YCo in No. 166 was studied in r2SCAN + SOC, where its MAE density equals 0.31 MJ/m³ and its E_MAE equals 0.087 meV per magnetic atom.